Computed values

formula; space group; case; method; result; experiment
AlNbN2; P63/mmc; -; DFT (r2SCAN); "density 6.50 g/cm³; energy above competing phases 89 meV/atom; cohesive energy 6.30 eV/atom"; -
Li3Y3FeSb2; P-62m; -; DFT (PBE); "density 4.87 g/cm³; energy above competing phases 110 meV/atom; cohesive energy 3.55 eV/atom; states at Fermi level 0.65 per eV per atom"; -
PdPb5Bi4; I4/m; -; DFT (PBE); "density 10.41 g/cm³; energy above competing phases 28 meV/atom; cohesive energy 2.90 eV/atom; states at Fermi level 0.65 per eV per atom"; -
dinickel silicide; C2/m; spin polarization neglected; DFT (r2SCAN); "density 7.55 g/cm³; cohesive energy 5.16 eV/atom; states at Fermi level 0.48 per eV per atom"; Ni2Si (Pnma): density = 7.4 g/cm³ (300 K)
CaScGeSi; Pmmn; -; DFT (PBE); "density 3.62 g/cm³; cohesive energy 4.26 eV/atom; states at Fermi level 0.43 per eV per atom"; -
TlBa2RuO6; C2/m; -; DFT (r2SCAN); "density 7.74 g/cm³; energy above competing phases -22 meV/atom; cohesive energy 4.87 eV/atom"; -
LiLuO2; I41/amd; -; DFT (r2SCAN); "density 7.50 g/cm³; cohesive energy 6.07 eV/atom"; -
CaCdPb; P63mc; -; DFT (PBE); "density 6.93 g/cm³; energy above competing phases -27 meV/atom; cohesive energy 2.27 eV/atom; states at Fermi level 0.19 per eV per atom"; -
RbNa5As2; P-3m1; -; r2SCAN+rVV10; "density 2.64 g/cm³; energy above competing phases 34 meV/atom; cohesive energy 2.07 eV/atom"; -
MnFeO2; Pnma; -; r2SCAN+U; "density 4.83 g/cm³; energy above competing phases 48 meV/atom"; -
Ag5AsS4; Cmc21; -; DFT (PBE); "density 5.56 g/cm³; energy above competing phases 17 meV/atom; cohesive energy 2.87 eV/atom"; -
Ba2GdMoO6; C2/m; -; r2SCAN+U; "density 6.83 g/cm³; energy above competing phases -25 meV/atom"; -
Cs10Cu9Br6Cl14; P-1; -; DFT (r2SCAN); "density 3.41 g/cm³; energy above competing phases 33 meV/atom; cohesive energy 3.14 eV/atom"; -
Yb2PtGe6; Amm2; -; DFT (r2SCAN); "density 8.94 g/cm³; energy above competing phases 102 meV/atom; cohesive energy 4.14 eV/atom; states at Fermi level 0.62 per eV per atom"; -
TlMn2F5; Cmmm; -; r2SCAN+U; "density 5.74 g/cm³; energy above competing phases 33 meV/atom"; -
TlYbF3; Pm-3m; -; r2SCAN+rVV10; "density 8.07 g/cm³; energy above competing phases 148 meV/atom; cohesive energy 4.66 eV/atom; states at Fermi level 1.05 per eV per atom"; -
YThN2; I41/amd; -; DFT (r2SCAN); "density 9.02 g/cm³; energy above competing phases 20 meV/atom; cohesive energy 6.73 eV/atom; states at Fermi level 0.27 per eV per atom"; -
NaMn2AsSe; P3m1; -; DFT (r2SCAN); "density 4.31 g/cm³; cohesive energy 3.38 eV/atom"; -
LaCeIr4P4; P4mm; -; DFT (r2SCAN); "density 11.61 g/cm³; cohesive energy 6.14 eV/atom; states at Fermi level 0.43 per eV per atom"; -
Ba3Zr4O11; Cmmm; -; DFT (r2SCAN); "density 5.99 g/cm³; energy above competing phases 42 meV/atom; cohesive energy 6.92 eV/atom"; -
ScGa; P4/mmm; -; DFT (r2SCAN); "density 5.12 g/cm³; energy above competing phases 48 meV/atom; cohesive energy 4.07 eV/atom; states at Fermi level 0.53 per eV per atom"; -
Ca2MnGe2; Cmcm; -; DFT (PBE); "density 4.12 g/cm³; energy above competing phases 38 meV/atom; cohesive energy 3.53 eV/atom; states at Fermi level 0.45 per eV per atom"; -
Na2Co3S6; P-31m; -; DFT (r2SCAN); "density 3.63 g/cm³; energy above competing phases 24 meV/atom; cohesive energy 3.81 eV/atom; states at Fermi level 0.72 per eV per atom"; -
zinc indium telluride; I-4; -; r2SCAN+rVV10; "density 5.72 g/cm³; energy above competing phases -25 meV/atom; cohesive energy 2.90 eV/atom"; density = 5.83 g/cm³ (defect chalcopyrite)